ThPtPb (P-62m) by DFT-PBEsol → density of electronic states g(E) within roughly 0.4 eV on either side of the Fermi level 0.732 states/eV per atom
C2MnNb4S4 (P2/m), point defect Br_{S} (4-fold site), 25% Br substitution by DFT-PBEsol → density of electronic states g(E) within roughly 0.4 eV on either side of the Fermi level 0.382 states/eV per atom, degree of spin polarisation around E_F -7.53 %, M_tot per cell 4.237 μ_B, maximum local spin moment 3.737 μ_B
MoAl5 (R-3c) by DFT-PBE → density of electronic states g(E) within roughly 0.4 eV on either side of the Fermi level 0.250 states/eV per atom
HfN3NbZr (C2), point defect Ta_{Zr}, 1/5 substitution by DFT-r2SCAN → density of electronic states g(E) within roughly 0.4 eV on either side of the Fermi level 0.306 states/eV per atom